Simulation summary

[HSE06] antifluorite Rb2O (Fm-3m), (110) surface, 19.0 Å film: surface energy per unit area = 0.26 J m⁻²
[r²SCAN] (0001)-oriented Ag₃Zn₃Al surface (#176), 4.4 Å film: surface energy per unit area = 0.88 J m⁻²
[HSE06] Li2TaO3 (C2/m), (010) surface, 4.4 Å film: surface energy per unit area = 2.00 J m⁻²
[HSE06] (112̄0)-oriented BaMnWO₆ surface (#149), 7.6 Å film: surface energy per unit area = 0.85 J m⁻²